First-principles data

compound  symmetry  theory  remark  result
RhAl3S6  R-3, rhombohedral  r2SCAN+SOC  -  hole effective mass (harmonic mean over directions) 2.373 m_0
Cd2Zn2S3Se  Pmm2, orthorhombic  TASK  -  hole effective mass (harmonic mean over directions) 0.473 m_0
Ca3SbIBr2  P4/mmm, tetragonal  r2SCAN+D3(BJ)+SOC  -  hole effective mass (harmonic mean over directions) 0.310 m_0
InAl2PAs2  Cm, monoclinic  r²SCAN  doubtful  hole effective mass (harmonic mean over directions) 0.270 m_0
Al3InO4Cl4  Fmm2, orthorhombic  r2SCAN+D3(BJ)  doubtful  hole effective mass (harmonic mean over directions) 2.184 m_0
LaScGeO5  C2/c  rVV10  -  hole effective mass (harmonic mean over directions) 1.094 m_0
BaSrTiSeS3  P2_1, monoclinic  LDA  doubtful  hole effective mass (harmonic mean over directions) 1.000 m_0
Ga3Al2BP6  P3m1  BEEF-vdW  -  hole effective mass (harmonic mean over directions) 0.276 m_0; polycrystalline shear modulus in the Voigt-Reuss-Hill approximation 52.72 GPa; Young's modulus (Voigt–Reuss–Hill average) 131.1 GPa; c11 155.5 GPa; c12 52.61 GPa